Simulation summary

We ran MACE-MPA-0 (machine-learned potential) on Al2Pd5U (space group I4/mmm) ((110) biaxial strain, ε = +0.75%) and found that its strain energy per atom is 0.768 meV atom⁻¹ and its mean biaxial stress (tension positive) is 1.043 GPa.
When Zn4Cd2MgTe7 (space group R3m) ((0001) biaxial strain, ε = +1.5%) is calculated with MACE-MPA-0 (machine-learned potential), the strain energy per atom is 3.418 meV atom⁻¹ and the mean biaxial stress (tension positive) is 1.099 GPa.
We ran GGA-PBEsol on Al2Fe3Ti (space group P4/mmm) ((001) in-plane biaxial strain of -3.6%, no out-of-plane cell relaxation) and found that its strain energy per atom is 48.17 meV atom⁻¹ and its mean biaxial stress (tension positive) is -19.24 GPa.
When TiIrSi (space group Pnma) (+1% uniaxial strain along [001], other dimensions held) is calculated with PET-OMAD-S (machine-learned potential), the strain energy per atom is 1.609 meV atom⁻¹ and the uniaxial stress (tension positive) is 3.594 GPa.
When Al3FeMn2 (space group P4/mmm) ((001) biaxial strain, ε = +1%) is calculated with GGA-PBEsol (remark: doubtful), the strain energy per atom is 1.566 meV atom⁻¹.
We ran GFN1-xTB (tight binding) on Cu13Pd2 (space group P-1) ((001) biaxial strain, ε = +3%) and found that its strain energy per atom is 4.948 meV atom⁻¹ and its mean biaxial stress (tension positive) is 1.767 GPa.
When BaCd2P2 (space group P-3m1) (+1.5% biaxial strain in the (11-20) plane) is calculated with GGA-PBEsol, the strain energy per atom is 3.881 meV atom⁻¹ and the mean biaxial stress (tension positive) is 1.728 GPa.
When Mn2TmGe2 (space group I4/mmm) ((110) biaxial strain, ε = +3%) is calculated with SevenNet-0 (machine-learned potential), the strain energy per atom is 17.62 meV atom⁻¹ and the mean biaxial stress (tension positive) is 5.438 GPa.
We ran MACE-MPA-0 (machine-learned potential) on NiCoHfSc (space group F-43m) (applied [001]–[110] shear of +3.38%) and found that its strain energy per atom is 2.762 meV atom⁻¹ and its shearing stress is 1.661 GPa.
We ran MACE-MPA-0 (machine-learned potential) on HfSiO4 (space group Cmmm) ((010) biaxial strain, ε = +1.2%) and found that its strain energy per atom is 6.161 meV atom⁻¹ and its mean biaxial stress (tension positive) is 7.849 GPa.
When MnAl6 (space group Cmcm) (-2.25% uniaxial strain along [001], other dimensions held) is calculated with PET-OMAD-S (machine-learned potential), the strain energy per atom is 4.205 meV atom⁻¹ and the uniaxial stress (tension positive) is -4.162 GPa.
When ZrS2I2 (space group P-1) ((001) biaxial strain, ε = +1%) is calculated with r2SCAN+D3(BJ), the strain energy per atom is 1.141 meV atom⁻¹ and the mean biaxial stress (tension positive) is 0.630 GPa.